Computed values

crystal	system	theory	remark	minimum energy thermochemically required for the reaction at 0 K [eV]
the gas-phase dissociative electron attachment e⁻ + Al(OMe)3 → Al(OMe)2 + OCH3⁻	-	r2SCAN-D4//ωB97X-D3(BJ)	not checked against measurements	3.19
the gas-phase dissociative electron attachment e⁻ + CH2=CF → CF⁻ + CH2	parent molecule: 1-fluorovinyl radical	PBE0-D3(BJ)//ωB97X-D3(BJ)	not checked against measurements	4.88
PF₃⁻ + Cu DEA channel of gaseous Cu(PF₃)	-	r2SCAN-D4//ωB97X-D3(BJ)	not checked against measurements	0.85
gas-phase dissociative electron attachment e⁻ + Si(SiMe3)Cl2 → SiCl2 + SiMe3⁻	-	CCSD(T)//ωB97X-D3(BJ)	not checked against measurements	0.85